First-principles data

Q: What does r2SCAN give for Ir substituting for Zn in ZnMoO4 (space group P2/c) (1 in 4)?
A: The lattice constant a is 4.635 Å, the lattice constant b is 5.698 Å, the lattice constant c is 4.928 Å, the mean distance from the doped site to its 6 nearest neighbours is 2.033 Å and the change in volume per atom is -0.464 %.

Task: estimate the r2SCAN result for a Pt_Cu center in L10 AuCu (on 1 of 16 sublattice sites) (remark: doubtful: the k-mesh, or the interpolation on it, may be too coarse).
Answer: lattice constant a 2.846 Å and lattice constant c 3.625 Å

Q: What does PBEsol give for rhombohedral Co3 Cu1 Ni3 (space group R3m)?
A: The lattice constant a is 2.455 Å and the lattice constant c is 42.32 Å.

Task: estimate the r2SCAN result for ScAl2GaO6 (space group R3).
Answer: lattice constant a 4.983 Å and lattice constant c 13.36 Å